formula & symmetry & case & functional & remark & result \\
\hline
L12-ordered CuAu3 & - & -1% biaxial strain in the (110) plane & LDA & doubtful & electronic DOS in a window of about ±0.2 eV centered on the Fermi energy 0.313 states/eV per atom; ⟨vF⟩ 8.368 10⁵ m/s \\
Pt4NiCuGa2 & P4/mmm & - & LDA (VWN) & - & electronic DOS in a window of about ±0.2 eV centered on the Fermi energy 0.533 states/eV per atom \\
rock-salt ScSb & Fm-3m & - & r²SCAN-L & - & electronic DOS in a window of about ±0.2 eV centered on the Fermi energy 0.154 states/eV per atom; ⟨vF⟩ 6.379 10⁵ m/s \\
SnAu2Al2 & P3m1, No. 156 & - & LDA & - & electronic DOS in a window of about ±0.2 eV centered on the Fermi energy 0.373 states/eV per atom \\